{"formula": "Co2P (dicobalt phosphide)", "sg": "Fm-3m", "case": "(210) face, NM calculation", "xc": "DFT-PBEsol", "work function [eV]": 5.09}
{"formula": "MgAuGa (100) surface", "sg": "Pnma", "xc": "DFT-r2SCAN", "work function [eV]": 3.58}
{"formula": "KCu2Te2 (102) surface", "sg": "I4/mmm", "xc": "DFT-r2SCAN", "work function [eV]": 4.09}
{"formula": "AgTe (211) surface", "sg": "Fm-3m", "xc": "r2SCAN+rVV10", "work function [eV]": 5.36}
{"formula": "AgSn3 (102) surface", "sg": "Pmmm", "xc": "DFT-r2SCAN", "work function [eV]": 4.16}
{"formula": "NaLi2Zr3Se4S2 (001) surface", "sg": "Fddd", "xc": "DFT-r2SCAN", "work function [eV]": 3.59}
{"formula": "BiIrTe6 (10-11) surface", "sg": "R-3", "xc": "DFT-r2SCAN", "work function [eV]": 4.32}
{"formula": "TaFe2Ru9Ga2Al4 (-121) surface", "sg": "P-1", "xc": "DFT-r2SCAN", "work function [eV]": 4.51}
{"formula": "WMo2Tc (211) surface", "sg": "Fm-3m", "xc": "DFT-r2SCAN", "work function [eV]": 4.21}
{"formula": "ZrRu2 (21-30) surface", "sg": "P63/mmc", "xc": "DFT-r2SCAN", "work function [eV]": 4.02}
{"formula": "NbP2 (niobium diphosphide)", "sg": "C2/m", "case": "(111) face", "xc": "DFT-r2SCAN", "work function [eV]": 4.68}
{"formula": "α-zirconium (0001) surface", "sg": "P63/mmc", "experiment": "Zr (P63/mmc): work function 4 eV (polycrystal, preferred literature value)", "xc": "r2SCAN+D4", "work function [eV]": 4.25}
{"formula": "NiAs-type scandium monotelluride (10-12) surface", "sg": "P63/mmc", "xc": "DFT-PBEsol", "work function [eV]": 3.32}
{"formula": "LaC2 (lanthanum carbide)", "sg": "Immm", "case": "(121) face", "xc": "r2SCAN+rVV10", "work function [eV]": 2.35}
{"formula": "Fe4CoNi2 (21-37) surface", "sg": "R-3m", "xc": "DFT-r2SCAN", "work function [eV]": 4.24}
{"formula": "MoB2 (molybdenum diboride)", "sg": "R-3m", "case": "(01-18) face", "xc": "DFT-PBEsol", "work function [eV]": 4.66}
{"formula": "PtTiO4", "sg": "Cmmm", "case": "(010) surface", "xc": "r2SCAN+U", "work function [eV]": 6.34}
{"formula": "Tc6GeSi", "sg": "P4/mmm", "case": "(104) surface", "xc": "DFT-PBEsol", "work function [eV]": 4.82}
{"formula": "L12 trinickel silicide (221) surface", "case": "NM calculation", "xc": "DFT-r2SCAN", "work function [eV]": 4.72}
{"formula": "Cu2GaO4", "sg": "R-3m", "case": "(11-20) surface", "xc": "DFT-r2SCAN", "work function [eV]": 6.03}
{"formula": "ScHfAu2 (110) surface", "sg": "Fm-3m", "xc": "DFT-r2SCAN", "work function [eV]": 3.87}
{"formula": "Pd2Cu2H3 (110) surface", "sg": "Cmmm", "xc": "DFT-PBEsol", "work function [eV]": 5.07}
{"formula": "BaGa2Al2 (103) surface", "sg": "I4/mmm", "xc": "DFT-r2SCAN", "work function [eV]": 3.61}
{"formula": "Ti2Nb3Cu2", "sg": "I4/mmm", "case": "(001) surface", "xc": "DFT-r2SCAN", "work function [eV]": 4.54}